Simulation summary

Task: estimate the rev-vdW-DF2 result for the CH3OH adsorbate on the Al/Rh-terminated RhAl(110) facet.
Answer: d(O_ads–Al_surf), shortest 2.03 Å, C-H bond length of the adsorbed species 1.10 Å, C-O bond length of the adsorbed species 1.46 Å and O-H bond length of the adsorbed species 0.98 Å

Q: What does rev-vdW-DF2 give for the OSiO adsorbate on the Al/Ni-terminated NiAl(110) facet?
A: The d(O_ads–Al_surf), shortest is 1.87 Å, the d(Si_ads–Ni_surf), shortest is 2.28 Å, the d(Si_ads–Al_surf), shortest is 2.53 Å and the O-Si bond length of the adsorbed species is 1.61 Å.

Task: estimate the rev-vdW-DF2 result for acac adsorbed on Al-terminated RuAl(100) (acac: acetylacetonate).
Answer: d(O_ads–Al_surf), shortest 1.77 Å, d(C_ads–Al_surf), shortest 2.10 Å, longest C-C bond length in the adsorbate 1.53 Å and longest C-O bond length in the adsorbate 1.43 Å

Q: What does rev-vdW-DF2 give for CF2C(O)CC(CF3)O/θ-CuAl2(001) (Al-terminated)?
A: The d(O_ads–Al_surf), shortest is 1.80 Å, the d(C_ads–Al_surf), shortest is 2.00 Å, the longest O-C bond length in the adsorbate is 1.52 Å, the longest C-C bond length in the adsorbate is 1.52 Å and the longest C-F bond length in the adsorbate is 1.38 Å.

Task: estimate the r²SCAN+rVV10 result for H2O adsorbed on hydroxylated α-Al2O3(1-102), with 4.1 terminal OH and 4.1 bridging OH per nm² (coverage 0.82 per nm², intact).
Answer: length of the shortest adsorbate-to-surface O-Al bond 1.88 Å, closest H···O hydrogen-bonding contact from adsorbate O-H to the acceptor O 1.66 Å and largest change in O–H bond distance upon adsorption 0.039 Å